formula  symmetry  system  method  remark  result
tetragonal Al₅P₄Bi  I-4  -  revPBE+D3  -  directional harmonic mean hole mass ⟨1/mh*⟩⁻¹ 0.327 m_e; modulus of rigidity (Hill average) 42.86 GPa; Young's modulus (Voigt–Reuss–Hill average) 108.4 GPa; elastic constant C11 123.9 GPa; elastic constant C12 47.89 GPa
orthorhombic Pt₄GeSi₃  Cmc2₁  -  PET-OMAD-S (machine-learned potential)  -  volume 15 Å³/atom
cubic KAl₂Ga  F-43m  -  PBEsol  without LO-TO splitting  top zone-centre optical mode 232 cm^-1
orthorhombic TiSi₃O₈  Cmmm  lattice fixed to that of SnSi₃O₈  PBEsol  -  directional harmonic mean hole mass ⟨1/mh*⟩⁻¹ 1.509 m_e